Simulation summary

formula; symmetry; case; functional; remark; result
C7Si6Sn; I-4m2; -; PET-OMat-S (machine-learned potential); without LO-TO splitting; highest phonon wavenumber at q = 0 (without LO–TO splitting) 885 1/cm
IrRu4; P-3m1; -1.5% uniaxial strain along [0001]; DFT-PBE; -; atomic volume 13.8 Å^3/atom
CuO3Zn2; P63mc; -; PBE+D3(BJ); -; calculated VBM–CBM gap 0.00 eV
Sb2Te3; -; nanosheet, -2% biaxial strain in its plane; DFT-r2SCAN; -; electron affinity χ 3.87 eV
Hf2N5Zr3; I4/mmm; -; MACE-MPA-0 (machine-learned potential); -; lowest zone-centre optic mode frequency (negative when imaginary) 72.52 1/cm
MoP; P-6m2; -0.5% biaxial strain in the (0001) plane; PBE+D2; -; "density of states within about 0.2 eV of the Fermi energy 0.388 states/eV per atom; mean Fermi speed 6.243 10⁵ m/s; energy difference ΔE with respect to the unstrained lattice 0.860 meV atom⁻¹; average of the two in-plane principal stresses (tension taken as positive) -2.019 GPa"
PtFe; R-3m; -3% biaxial strain in the (0001) plane, other dimensions held; DFT-PBEsol; not the ground state; "average nearest-neighbour interatomic distance 2.515 angstrom; smallest first-neighbour distance of platinum 2.590 angstrom; longest Pt bond length in the first coordination shell 2.860 angstrom"
HfO4Zr; Pmmn; -2% biaxial strain in the (001) plane; PET-OMAD-S+D3(BJ) (machine-learned potential); -; atomic volume 10.4 Å^3/atom